With r2SCAN+D3(BJ)-ATM, we obtain for Br3 Cl3 Na2 Th1 (#157) a highest zone-centre vibration of the computed cell of 267.2 cm⁻¹ and an energy of mixing from Na2ThBr6 and Na2ThCl6 in the P-31m structure of 0.965 meV/atom.
Calculations on Pb3 S1 Se2 Sn1 Te1 (#25) with PET-OMat-S (machine-learned potential) yield a highest zone-centre vibration of the computed cell of 178.9 cm⁻¹.
Calculations on Br1 Cl3 Na4 (#38) with r2SCAN meta-GGA yield a highest zone-centre vibration of the computed cell of 216.7 cm⁻¹.
With HSE06 hybrid DFT, we obtain for Br2 I2 Pb1 Tl2 (#12) a highest zone-centre vibration of the computed cell of 114.7 cm⁻¹.
With MACE-MPA-0 (machine-learned potential), we obtain for Pt5 W1 (#123) a highest zone-centre vibration of the computed cell of 161.7 cm⁻¹.
Calculations on CaMnSiCO6 (R3) with HSE06 hybrid DFT yield a highest zone-centre vibration of the computed cell of 1416 cm⁻¹, a largest spin moment on one atom of 4.452 μB and an energy of mixing from CaMnC2O6 and CaMnSi2O6 in the R-3 structure of 32.96 meV/atom.
Calculations on B1 magnesium telluride with r2SCAN meta-GGA yield a highest zone-centre vibration of the computed cell of 168.2 cm⁻¹.
Calculations on Cd2SeS (P3m1) with r2SCAN meta-GGA yield a highest zone-centre vibration of the computed cell of 270.3 cm⁻¹.
Calculations on calcium hafnate (CaHfO3) (#63) with HISS+SOC yield a highest zone-centre vibration of the computed cell of 766.1 cm⁻¹.
With r2SCAN meta-GGA, we obtain for Ag2 Mg1 Se4 (#88) a highest zone-centre vibration of the computed cell of 243.7 cm⁻¹.
With r2SCAN meta-GGA, we obtain for Ba1 O4 Sr1 (#65) a highest zone-centre vibration of the computed cell of 928.6 cm⁻¹.
With r2SCAN+D3(BJ), we obtain for Al2 O5 Zr1 (#63) a highest zone-centre vibration of the computed cell of 865.5 cm⁻¹.
Calculations on O5 Sr2 W1 (#15) (+2.4% biaxial strain in the (001) plane, other dimensions held) with r2SCAN meta-GGA yield a highest zone-centre vibration of the computed cell of 914.0 cm⁻¹, an energy relative to the unstrained cell of 8.646 meV/atom and a mean in-plane stress, positive in tension of 3.443 GPa.
Calculations on Ag1 Bi1 F2 Se1 (#63) with PET-MAD-S 1.6 (machine-learned potential) yield a highest zone-centre vibration of the computed cell of 366.0 cm⁻¹.
Calculations on TiMo3 (Immm) with PET-OMat-S (machine-learned potential) yield a highest zone-centre vibration of the computed cell of 280.9 cm⁻¹.
With PET-MAD-S 1.6 (machine-learned potential), we obtain for tungsten trisulfide (WS3) (#74) a highest zone-centre vibration of the computed cell of 497.0 cm⁻¹.